DFT results

We ran r²SCAN on CuAl$_2$SiBS$_7$ (space group No. 144) and found that its ΔH$_f$ is -0.79 eV/atom.
We ran a dielectric-dependent hybrid with spin–orbit coupling on PbTiO3/NaTa0.5Sb0.5O3 on CaTiO3(001) (remark: this method failed a lab check: barrier for electrons) and found that its conduction band lineup (second layer measured from the first layer) is 1.22 eV.